Within rigid-ion Morse (force field), ZrSiO4 (zirconium silicate) (I41/amd) (+4.5% biaxial strain in the (110) plane) is found to have an elastic strain energy of 43.66 meV/atom and an average in-plane stress (σxx + σyy)/2 (tensile > 0) of 13.44 GPa.